DFT results

HSE06 run on Zn2CdMgTe4 (I-4) finished: ΔE_f = -0.7 eV per atom
HSE06 run on BaPbHf2O6 (Imm2) finished: magnetic moment = 0.0 μ_B/atom
Eliashberg theory (on r2SCAN's linear response, with PBEsol's spin-orbit correction) run on alpha-WB (I41/amd) finished: r2SCAN superconducting coherence length in the clean limit, including any spin-orbit correction = 477 nm, electron–phonon coupling constant times mean square phonon energy = 655.9 meV², logarithmic average phonon frequency ω_log in r2SCAN, including any spin-orbit correction = 24.6 meV
r2SCAN+rVV10 run on In4Sb3Se (I-42m), (100) facet finished: surface energy γ = 0.4 J/m²
r2SCAN run on hexagonal GaPtMn finished: ratio of the second-largest to the largest principal plasma energy = 0.94, fraction of incident solar radiation absorbed by a flat surface = 37 %, daylight transmittance at a film thickness of 10 nm = 30 %, −ε′/ε″ (633 nm) = 0.16, R(633 nm) = 51 %, absolute reflectance anisotropy between polarizations at 633 nm = 10 points
r2SCAN+U run on MnZnTeO6 (P42nm) finished: rigidity modulus = 100 GPa, Young's modulus = 257 GPa
r2SCAN run on Ru2Sc7Te2 (Imm2), (011) facet finished: surface energy γ = 0.8 J/m²
HSE06 run on GaInO2 (Ima2), temperature: 300, grain: 20 finished: lattice thermal conductivity along the c axis at 300 K (BTE, HSE06) = 1.37 W m⁻¹ K⁻¹
HSE06 run on TiSc2O5 (Cmc21), temperature: 300 finished: lattice thermal conductivity along the c axis at 300 K (BTE, HSE06) = 9.54 W m⁻¹ K⁻¹
Boltzmann equation in r2SCAN run on ScGaB2O6 (R-3) finished: proportion of κ_L due to wave-like phonon tunnelling at 300 K (Boltzmann equation, r2SCAN) = 2.40 %, max-to-min anisotropy ratio of the phonon thermal conductivity at 300 K from r²SCAN BTE calculations = 1.19, minimum over directions of the r2SCAN lattice thermal conductivity (LTC) at 300 K = 12.8 W m⁻¹ K⁻¹, mean relative spectral width of the phonon modes at 300 K from Boltzmann transport theory at the r²SCAN level = 1.14 %, BTE-calculated mean phonon thermal conductivity κ_ph at 300 K using the r²SCAN functional = 14.39 W m⁻¹ K⁻¹
r2SCAN+U run on Ga7Fe9O24 (P1) finished: ΔE_f = -1.9 eV per atom
r2SCAN run on LiGe2N3 (Cmc21) finished: ΔE_f = -0.5 eV per atom
r2SCAN+U run on VIn3O6 (R3), temperature: 300 (remark: without scattering by spins) finished: lattice thermal conductivity along the most conductive direction at 300 K (BTE, r2SCAN+U) = 6.95 W m⁻¹ K⁻¹, average lattice thermal conductivity of the isotopically pure crystal at 300 K (BTE, r2SCAN+U) = 6.62 W m⁻¹ K⁻¹, r2SCAN+U phonon thermal conductivity in the a direction at 300 K from Boltzmann transport theory = 6.46 W m⁻¹ K⁻¹, lattice thermal conductivity along the b axis at 300 K (BTE, r2SCAN+U) = 6.46 W m⁻¹ K⁻¹, c-axis lattice thermal conductivity at 300 K from the Boltzmann transport equation with r2SCAN+U = 6.95 W m⁻¹ K⁻¹
the Boltzmann equation for a metal (r2SCAN, scaled by Ziman's formula, with PBEsol's spin-orbit correction) run on In2AuCa (Cmcm) finished: phonon contribution to the resistivity at 77 K from Ziman's formula with the r2SCAN functional and any spin-orbit coupling (SOC) correction = 3.52 uOhm cm
r2SCAN run on FeMn2Ge3 (Cmmm) finished: magnetic moment = 1.0 μ_B/atom
r2SCAN, with independent particles run on AlGa3Ca3 (Imm2) finished: 193 nm k value of the film = 1.87, film n at 193 nm = 0.96